{"compound": "Ga₂TeSe", "system": "2D sheet, +3% biaxial strain in its plane", "method": "r2SCAN meta-GGA", "remark": "without LO-TO splitting", "highest zone-center phonon [cm-1]": 287}
{"compound": "In₃GaSe₃S", "system": "2D sheet, -1.5% biaxial strain in its plane", "method": "r2SCAN meta-GGA", "remark": "doubtful", "electron affinity [eV]": 4.2}